DFT results

crystal & symmetry & case & method & remark & result \\
\hline
intermediate in the aqueous oxidation of the Si-Si bond of SiF3-Si(SiH3)2GeH3 (a cluster model of SiGe) by H2O2 & - & 3 further explicit waters, etchant at 1 mol/L, multistep oxidation; at this point: adduct & B3LYP-D4/C-PCM & - & Si-Si distance (bond to the leaving group) 2.361 Å; Si-O distance (new bond) 1.803 Å; angle between the new bond and the bond to the leaving group 86 degrees \\
rhombohedral LaAlO3 & - & vacancy–calcium complex (V_{O}–Ca_{La}), lowest formation energy configuration for each q & DD-r2SCAN & rough, as the host's stress is far from linear; not checked against measurements & relaxation volume (charge +1, Fermi level at the valence band top) -2.8 Å³; relaxation volume (charge +1, Fermi level at the conduction band bottom) -4.1 Å³; slope of the formation energy with tensile biaxial strain in the (001) plane (charge +1, Fermi level at the valence band top) 57 meV/%; slope of the formation energy with tensile strain under uniaxial stress along [100] (charge +1, Fermi level at the valence band top, minimum over orientations) -17 meV/%; slope of the formation energy with tensile strain under uniaxial stress along [100] (charge +1, Fermi level at the valence band top, maximum over orientations) 28 meV/% \\
GaAl7N8 & No. 8 & interstitial platinum atom, alloy with an ordered atomic arrangement & HSE06 & a further charge may be stable; a lower state may be missing; this method missed its lab check & highest stable charge 4 e; lowest stable charge -2 e \\
saturated AlN(10-10) with one Al–OH bond per topmost Al and one N–H bond per topmost N & - & band of the N-H stretch of weakly hydrogen-bonded NH bonded to three Al (one mode per cell) at the reacting site before the step O-H* + HfCl4 → O-HfCl3* + HCl, computational cell 0.9 nm² in area & HSE06-D3(BJ) & not checked against measurements; this method's intensities are noisy here, and weak ones by twofold or more & infrared intensity (per cell, field normal to the surface) 18 km/mol \\
a Ga vacancy with added H near the interface of Al2O3 on As-terminated In0.5Ga0.5As(001) & - & 5.4 Å into the In0.5Ga0.5As from interface 1, the upper As-terminated (001) face of In0.5Ga0.5As against Al2O3 & TASK & one site in one model; shallow levels aren't counted; includes a wider rearrangement of the stack & stable charge with the Fermi level at the VBM of In0.5Ga0.5As 1 e; stable charge with the Fermi level at the CBM of In0.5Ga0.5As -2 e \\
elementary step Ru(OH)* → Ru* + OH* on the Al/Ru-terminated RuAl(110) slab & - & - & r2SCAN+rVV10//rev-vdW-DF2 & this method puts whole depositions too far uphill; the slab's lower magnetic state isn't used & reaction energy (each species adsorbed separately) 0.03 eV \\
TiTaN2 & No. 141 & fluorine interstitial migration & PBEsol on rescaled r2SCAN geometries & not checked against measurements; the real crystal is probably full of vacancies, unlike this ideal one & migration barrier for diffusion within the (001) plane (without zero-point energy) 0.87 eV; migration barrier for diffusion within the (001) plane (with zero-point energy from r2SCAN) 0.86 eV \\
single interstitial Ni atom in a-TiSi2O6 & - & charge +2, Fermi level at the gap centre, ⟨lowest-energy site⟩ averaged over the simulation cells & PBEsol on r2SCAN geometries & not checked against measurements; a learned potential made the glass; the glass settled further in some cells & solution energy (against bulk Ni) 1.60 eV; solution energy (against a free Ni atom) -3.86 eV \\
diamond cubic Si & - & silicon–arsenic complex (Si_{i}–As_{Si}), total magnetic moment 0 μB for q = +3 and 1 μB for q = +2 & r2SCAN & one charge is never the lowest (negative U); the pair isn't bound at some charges; one charge would lose its carrier to a band; such values missed their lab check & relaxation energy (charge +3, from the geometry of charge +2) 0.33 eV; Huang Rhys factor (charge +3, from the geometry of charge +2) 16; effective phonon energy (charge +3, along the +3/+2 configuration coordinate) 20 meV; relaxation energy (charge +2, from the geometry of charge +3) 0.21 eV; Huang Rhys factor (charge +2, from the geometry of charge +3) 10; effective phonon energy (charge +2, along the +3/+2 configuration coordinate) 20 meV \\
MoF6* → MoF5* + F* on the Si-terminated tetragonal MoSi2(112) surface with 6.5 CH3/nm² preadsorbed & - & slab area 1.24 × 10⁻¹⁴ cm² per cell & optB88-vdW//rev-vdW-DF2 & the same calculation in rev-vdW-DF2 missed its lab check on clean surfaces' barriers; the layer has a lower arrangement that the search missed; the saddle has no imaginary mode on a rigid slab; the surface itself rearranges; the layer rearranges into a higher form than its reference, and a lower one may exist; may include a further rebuilding of the surface; any barrier to entering the layer is left out; the saddle is mainly another motion than the bond's breaking & energy of the transition state relative to the gas-phase reactant -0.69 eV \\
alpha-quartz SiO2 & No. 154 & hydrogen–nitrogen complex (H_{i}–N_{O}), spin-polarized, total moment 1 μB at charge state -1 and 0 μB at charge state -2, not the lowest-energy structure but a metastable one at charge state -2 & HISS & one charge is never the lowest (negative U); the pair isn't bound at some charges; the carrier changes its orbital on the way; one vibration describes it poorly; such barriers missed their lab check, and real ones can be far lower & classical capture barrier from the configuration-coordinate curves (electron capture at charge -1) 0.64 eV \\
TiN(001)/m-ZrO2(010)/TiN(001) stack & - & Ti atom (bonded to 5 N at 2.05 to 2.16 Å; 2.1 Å from the defect's centre; in the electrode's outer plane) at an O vacancy (2.0 Å into the monoclinic ZrO2(010) from the electrode's outer plane) in a stack & PBEsol ΔSCF on r2SCAN geometries & atoms' shifts narrowly missed their lab check; one small model of the interface; the stack has a lower, rebuilt form; the stack's own moments are left out & core-level Ti 2p binding-energy shift (relative to the same atom without the defect) -0.36 eV; initial-state part of the Ti 2p shift (relative to the same atom without the defect) -0.43 eV; final-state (screening) part of the Ti 2p shift (relative to the same atom without the defect) 0.07 eV \\